{"compound": "clean Ru(0001)", "system": "reaction Ru(tmm)(CO)3 → C7H5O3Ru* + H* (by C-H scission; Ru(tmm)(CO)3 = tricarbonyl(trimethylenemethane)ruthenium) at a full inhibitor layer of methanethiol (bound by MeSH → CH3S* + ½ H2; 6.3 per nm²), cell footprint 1.57 nm², gas pressure set to 10 Pa", "method": "transition-state theory on r²SCAN+rVV10", "remark": "not checked against measurements; an unconfirmed saddle; the inhibitors move aside, over an unknown barrier; with estimated vibrations", "log10 of the frequency factor for reaction of the adsorbed molecule in s⁻¹ at 250 °C": 12.5, "log10 of the first-order rate constant for reaction of the adsorbed species, in s⁻¹, at 250 °C": -7.6}
{"compound": "HF-induced splitting of the Si–N bond in a water-solvated silicon nitride cluster (Si(NHSiH3)(NH2)2-NH2)", "system": "associative pathway, 3 additional explicit waters, etchant concentration 1 mol/L", "method": "ωB97M-V/SMD//B3LYP-D4", "remark": "this method missed its lab check", "ΔG of the reactant complex vs. separated reactants (25 °C) [kJ/mol]": 1.6, "G(TS1) − G(separated reactants) for Si–F formation at 25 °C [kJ/mol]": 7.4, "G_rel of the intermediate (adduct, 25 °C, separated reactants as reference) [kJ/mol]": -45.3, "ΔG_TS2 relative to the free reactants (Si-N breaking, T = 25 °C) [kJ/mol]": -31.1, "product-complex free energy at 25 °C, referenced to the free reactants [kJ/mol]": -96.3}
{"compound": "hydroxylated m-ZrO2(-111) with 4.5 × 10¹⁴ bridging OH/cm²", "system": "reaction O-H* + Mo(NMe2)4 → O-Mo(NMe2)3* + HNMe2 (Mo(NMe2)4 = tetrakis(dimethylamido)molybdenum), 1.33 nm² supercell", "method": "rev-vdW-DF2//r²SCAN+rVV10", "remark": "not checked against measurements; its electronic state is in doubt; the gaseous product is hardly bound there", "ΔEr for forming the adsorbed products from the non-interacting reactants [eV]": -0.62}
{"compound": "otherwise clean Si0.25Ge0.75(001)-2×1", "system": "reaction H* + H* → H2(g) (recombinative desorption) at the two atoms of one dimer (Si-H and Si-H), 2.51 nm² cell", "method": "r²SCAN+rVV10", "remark": "this method missed its lab check on barriers; one random arrangement of the alloy", "forward activation energy [eV]": 2.46, "barrier for the back reaction of the adsorbed products [eV]": 0.48}
{"compound": "an isolated pair of neutral Ba and Pt atoms", "system": "lowest electronic state found, relative to the separate atoms", "method": "scalar-relativistic LDA", "remark": "not checked against measurements", "interatomic potential energy U(r) at r = 0.4 Å [eV]": 9064.8, "interatomic potential energy U(r) at r = 0.45 Å [eV]": 6330.5, "interatomic potential energy U(r) at r = 0.5 Å [eV]": 4573.9, "interatomic potential energy U(r) at r = 0.6 Å [eV]": 2533.7, "interatomic potential energy U(r) at r = 0.7 Å [eV]": 1455.0, "interatomic potential energy U(r) at r = 0.8 Å [eV]": 872.1}
{"compound": "single Li atom on free-standing ML 1H-MoSe2 with one empty Se column", "method": "rev-vdW-DF2 on r²SCAN+rVV10 geometries", "remark": "the same calculation in r2SCAN+rVV10 missed its lab check", "Eb at the lowest-energy site, relative to the free atom (positive = bound) [eV]": 2.25, "ETS (through-sheet penetration, free atom = 0) [eV]": 1.73, "energy change from an adatom on the pristine sheet to the most stable site [eV]": -0.85, "relative energy of the pass-through transition state (zero: adatom on pristine sheet) [eV]": 3.13}
{"compound": "YRh2Ge2", "space_group": "I4/mmm", "system": "geometry optimized at the r²SCAN level", "method": "LAK + Boltzmann transport with a constant mean free path", "remark": "not checked against measurements", "orbital contribution to the transverse MR ratio (3-axis avg., B·λ = 100 T·nm) [%]": 0.64, "orbital contribution to the transverse MR ratio (3-axis avg., B·λ = 1000 T·nm) [%]": 19, "orbital Δρ∥/ρ0 averaged over three axes at Bℓ = 100 T·nm [%]": 0.26, "orbital Δρ∥/ρ0 averaged over three axes at Bℓ = 1000 T·nm [%]": 10}
{"compound": "[Fe(OH)(H2O)5]⁺ dissolved in water", "system": "octahedral coordination, spin multiplicity 5", "method": "ωB97M-V/SMD//B3LYP-D4 with 12 explicit outer waters", "average summed intrinsic atomic orbital charge of the outer-sphere waters [e]": 0.25}
{"compound": "gaseous NiCl2(NCMe)", "system": "NCMe: acetonitrile", "method": "ωB97M(2)//PBE0-D3(BJ)", "broken-symmetry singlet–triplet energy difference, E(BS singlet) − E(triplet) [kJ/mol]": 35.3}
{"compound": "a 5-layer stack of BN in Ab Bc Cb Bc Ab stacking", "system": "sites lettered from the bottom, anions in capitals", "method": "r²SCAN+rVV10", "Δz between the facing atomic planes of layers 1 and 2 (bottom layer = 1) [Å]": 3.278, "Δz between the facing atomic planes of layers 2 and 3 (bottom layer = 1) [Å]": 3.272, "Δz between the facing atomic planes of layers 3 and 4 (bottom layer = 1) [Å]": 3.272, "Δz between the facing atomic planes of layers 4 and 5 (bottom layer = 1) [Å]": 3.278}
{"compound": "hydroxylated anatase TiO2(001) (4.7 terminal OH nm⁻²)", "system": "reaction O-H* + AlMe3 → O-AlMe2* + CH4 (first ligand exchange), 1.28 nm² surface cell", "method": "transition-state theory on RPBE//r²SCAN+rVV10", "remark": "r2SCAN+rVV10 missed its lab check on barriers", "log10[k(100 °C)/s⁻¹], starting from the adsorbed state": 9.1, "log10[k(200 °C)/s⁻¹], starting from the adsorbed state": 9.8, "log10[k(300 °C)/s⁻¹], starting from the adsorbed state": 10.3, "log10[k(400 °C)/s⁻¹], starting from the adsorbed state": 10.7}
{"compound": "gaseous Ti(NH2)(NMe2)2⁺", "system": "singlet, cation of: amidobis(dimethylamido)titanium", "method": "ωB97X-D3(BJ)", "ZPE correction [eV]": 5.197}
{"compound": "beta-SiC", "system": "Al_i, net charge +3 per defect, number density 1 x 10^20/cm^3, scattering by free charge carriers excluded", "method": "HSE06 (partly with r²SCAN force constants) + T-matrix and Boltzmann transport", "remark": "the same calculation in r2SCAN missed its lab check on dopants that give free carriers; the defect's scattering is probably a little low; may not be converged in the phonon mesh", "lattice thermal conductivity at 300 K with defect scattering from force-constant changes only (defect mass neglected) [W m-1 K-1]": 330}
{"compound": "vacuum-separated Hf0.5Zr0.5O2 (001) slab containing 2 cation layers and constructed from the monoclinic structure (space group P21/c)", "system": "Hf and Zr alternating from plane to plane, clean and uncapped", "method": "r²SCAN+rVV10", "remark": "not checked against measurements; it may have no barrier to the lower form; only metastable", "layer-resolved ECoN, cation layer 1 from the higher-E_vac surface": 5.0, "layer-resolved ECoN, cation layer 2 from the higher-E_vac surface": 4.7}
{"compound": "Si(111):H with one H per top Si", "system": "etch step (*Si)SiH2(OH) + HF(g) → *SiH + SiH2F(OH)(g) (HF breaking the last Si-Si back bond), 1.15 nm² surface cell", "method": "transition-state theory on rev-vdW-DF2//r²SCAN+rVV10", "remark": "r2SCAN+rVV10 missed its lab check on barriers", "log10 of the reaction rate per free site (s⁻¹) from the gas at 1 Torr and 25 °C": -15.2, "log10 of the reaction rate per free site (s⁻¹) from the gas at 1 Torr and 250 °C": -7.6, "log10 of the reaction rate per free site (s⁻¹) from the gas at 1 Torr and 600 °C": -3.5, "log10 of the kinetic constant in s⁻¹ for the adsorbed molecule passing over the barrier at 25 °C": -11.4, "log10 of the kinetic constant in s⁻¹ for the adsorbed molecule passing over the barrier at 250 °C": -1.4, "log10 of the kinetic constant in s⁻¹ for the adsorbed molecule passing over the barrier at 600 °C": 3.9}
{"compound": "aqueous cleavage of the Ge-Ge bond of GeH3-GeH3 (a cluster model of germanium) by HF2⁻", "system": "1 M etchant, +3 explicit H2O, direct reaction, no adduct formed", "method": "r²SCAN-D4/SMD//B3LYP-D4", "remark": "this method missed its lab check", "ΔG of the reactant complex vs. separated reactants (25 °C) [kJ/mol]": 28.7, "free energy at 25 °C of the bond-cleaved intermediate with a new group on the centre, relative to the isolated reactants [kJ/mol]": 139.7, "product-complex free energy at 25 °C, referenced to the free reactants [kJ/mol]": 30.2}
{"compound": "calcium-doped HfO2, monoclinic P21/c polymorph, 3.12% cation-site substitution, 1.56% of O sites vacant as compensation", "system": "in-plane lattice fixed to the polar phase's (001) plane at +3% biaxial strain, most stable orientation of this phase, one Hf31CaO63 special quasirandom structure", "method": "r²SCAN+rVV10", "remark": "not checked against measurements", "relative energy (polar Pca2_1 film = 0) [meV per formula unit]": -105.0}
{"compound": "YPd2O4", "space_group": "I41/a", "system": "geometry optimized at the r²SCAN level", "method": "r²SCAN + Boltzmann transport with a constant mean free path", "remark": "this method missed its lab check; the mean Hall coefficient's sign depends on the scattering that is assumed; so anisotropic that a polycrystal's value can lie far from the mean; numerically unsure, as it hardly conducts in one direction", "low-field ordinary Hall constant at 295 K for a field applied along the a direction (positive if hole-like) [×10⁻¹⁰ m³/C]": 4.62, "295 K low-field ordinary Hall coefficient (B along c, electrons negative, holes positive) [×10⁻¹⁰ m³/C]": 0.401, "orientation-averaged normal Hall coefficient at 295 K (low field, negative for n-type conduction) [×10⁻¹⁰ m³/C]": 3.21}
{"compound": "AlAs", "space_group": "F-43m", "system": "intrinsic stacking fault (ISF) on (111), ε⊥ = +3% (tension positive), energies as enthalpies at the resulting constant normal stress", "method": "r2SCAN", "dilatation normal to the fault plane [Å]": 0.018, "−eΔφ across the fault, going toward the cation face (φ = electrostatic potential) [eV]": 0.036}
{"compound": "a-InGaZnO4", "system": "O atom (neighbours Zn at 1.91 Å (which has 4 O), In at 2.05 Å (5 O), In at 2.07 Å (6 O), Zn at 2.44 Å (4 O); 2.58 Å from the defect) at an O vacancy holding two H (charge 0; as two H on metals; the missing O was bonded to 2 In, 1 Ga and 1 Zn; nearest metals Ga at 2.1 Å, In at 2.2 Å, Zn at 2.3 Å, In at 2.5 Å and Zn at 3.2 Å)", "method": "r²SCAN ΔSCF", "remark": "not checked against measurements; a learned potential made the glass", "ΔEB(O 1s) with respect to the pristine-film O average [eV]": -0.77}
{"compound": "clean Ru(0001) surface versus an a-Al2O3 surface with 7.2 OH groups per nm²", "system": "initial uptake of isopropoxodimethylaluminium after the inhibitor bis(dimethylamino)dimethylsilane (100 Pa; a layer with a one-molecule gap in each cell wherever it stays), precursor partial pressure 10 Pa", "method": "transition-state theory on optB88-vdW//r²SCAN+rVV10 (no better than guessing on published processes)", "remark": "r2SCAN+rVV10 missed its lab check on sticking probabilities; first steps on ideal surfaces, not a film's selectivity; one patch of a glass that a learned potential made; the slab has a lower form; this approach missed its lab check on selectivity; uptake on Ru(0001) may be too high", "orders of magnitude by which uptake on Ru(0001) is faster than on Al2O3 at 150 °C": 0.0}
{"compound": "Ta", "space_group": "Im-3m", "system": "free-standing 1.73 nm diameter [111] nanowire, 37 atoms per repeat", "method": "RPBE on rescaled r²SCAN geometries", "remark": "functionals differ widely on its moments; its moments gain little, and may vanish with more k-points", "DOS at EF [states/(eV atom)]": 0.988}
{"compound": "step Al(CH3)* + H* ⟶ CH4* + Al* on the mixed Al/Co-terminated CoAl(110) slab", "method": "rev-vdW-DF2", "remark": "this method missed its lab check; a lower path, on which other bonds change too, may exist", "E_act vs. separately adsorbed reactants [eV]": 2.06}
{"compound": "gas-phase dissociative ionization e⁻ + SnMe(OH)3 → SnMe(OH)2⁺ + OH + 2 e⁻", "method": "B2GP-PLYP-D3(BJ)//ωB97X-D3(BJ)", "remark": "not checked against measurements", "0 K thermochemical threshold energy [eV]": 11.09}
{"compound": "thermal ALD of IrSi on Si-terminated IrSi(011) (axes b < a < c) from IrF6, then SiHCl3, then H2", "system": "doses: 10 Pa for 2 s then 100 Pa for 10 s then 100 Pa for 10 s, with 5 s purges", "method": "a mean-field microkinetic model on r²SCAN+rVV10//rev-vdW-DF2 (worse than guessing on published processes)", "remark": "this model missed its lab check; saturation is unsure, as dense layers rebuild the surface; self-limited growth, off the film's composition", "net Ir loading per cycle at T = 300 °C [atoms/nm²]": 1.3, "net Si loading per cycle at T = 300 °C [atoms/nm²]": 0.00, "net Ir loading per cycle at T = 400 °C [atoms/nm²]": 1.5, "net Si loading per cycle at T = 400 °C [atoms/nm²]": 0.040}
{"compound": "single Hf atom on free-standing ML 1H-WSe2 with one empty Se column", "system": "as-landed position, N_sheet = 79 with PBC", "method": "HSE06+rVV10 on r²SCAN+rVV10 geometries", "highest occupied level relative to vacuum on the atom side [eV]": -5.08, "lowest unoccupied level relative to vacuum on the atom side [eV]": -3.47}
{"compound": "a-Ga2O3", "system": "O vacancy holding one H (charge 0; as H on metal; the missing O was bonded to 4 Ga; nearest metals Ga at 1.6 Å, Ga at 2.0 Å, Ga at 2.2 Å, Ga at 2.2 Å and Ga at 3.3 Å)", "method": "r2SCAN", "remark": "not checked against measurements; a learned potential made the glass; it may ionize in a larger cell; this form is never the stable one in HSE06", "rms width of the whole ESR spectrum from In, Ga and H hyperfine coupling [mT]": 88.4, "standard deviation of the full EPR spectrum due to In, Ga and H hyperfine splittings excluding the largest-contributing nucleus [mT]": 41.0, "fractional spin participation ratio in a supercell of approximately 180 atoms": 0.047}
{"compound": "clean Mo(110)", "system": "O atom (in C8H10O2Ru; bonded to C, and to 2 Mo of the surface) of reacted tricarbonyl(2,3-dimethylbutadiene)ruthenium (split into C8H10O2Ru (on Mo) and CO (on Mo)), adsorbate coverage of 0.89 per nm²", "method": "r²SCAN on r²SCAN+rVV10 geometries", "remark": "other products may be lower", "Bader atomic charge q(O) in the electronic ground state [e]": -1.15, "Bader charge on core-ionised O, counting the hole's positive charge [e]": -0.77, "increase in the adsorbate's Bader electron population with the core hole (an overestimate of the charge transfer)": 0.81}
{"compound": "amorphous In-Ga-Zn-O (In:Ga:Zn = 2:1:1)", "system": "O atom (of a hydroxyl; neighbours In at 2.10 Å (which has 5 O), In at 2.17 Å (5 O), In at 2.27 Å (6 O); H at 0.997 Å; 1.0 Å from the defect) at interstitial H (charge +1; as a hydroxyl; nearest metals In at 2.4 Å, In at 2.5 Å, Ga at 2.6 Å, In at 2.8 Å and In at 3.0 Å)", "method": "HSE06 ΔSCF on r²SCAN geometries", "remark": "a learned potential made the glass; without the cell's charged background, about 0.2 eV higher per unit of positive charge", "ΔEB(O 1s) with respect to the pristine-film O average [eV]": 1.84}
{"compound": "near-interface Al_Ga plus F in an a-Al2O3/a-InGaZnO4 stack", "system": "2.2 Å deep in a-InGaZnO4, measured from interface 1", "method": "TASK", "remark": "one site in one model; shallow levels aren't counted", "only stable charge state within the gap of amorphous InGaZnO4 [e]": -1}
{"compound": "amorphous In-Ga-Zn-O (In:Ga:Zn = 5:1:3)", "system": "Ga atom (bonded to 5 O; 2.94 Å from the defect) at interstitial H (charge -1; as a hydroxyl; nearest metals Zn at 2.4 Å, In at 2.6 Å, Zn at 2.6 Å, In at 2.7 Å and Zn at 2.9 Å)", "method": "r2SCAN", "remark": "not checked against measurements; a learned potential made the glass; it may ionize in a larger cell; metals trap two of the electrons, and in HSE06 such forms are almost never as stable as charge +1; includes a lasting rearrangement of the glass; without the cell's charged background, about 0.2 eV higher per unit of positive charge; with the core hole its sign may differ", "initial-state chemical shift of the Ga 1s binding energy from its mean in the defect-free film [eV]": 0.36, "initial-state ΔBE(Ga 1s) vs. the same atom without the defect [eV]": 0.13}
{"compound": "gas-phase reaction PH2Br → PH2 + Br", "method": "ωB97M-V//PBE0-D3(BJ)", "bond dissociation enthalpy at 298 K [kJ/mol]": 265.7, "Gibbs free energy of reaction at 298 K and 1 bar [kJ/mol]": 230, "Gibbs free energy of reaction at 500 K and 1 bar [kJ/mol]": 205, "Gibbs free energy of reaction at 700 K and 1 bar [kJ/mol]": 181}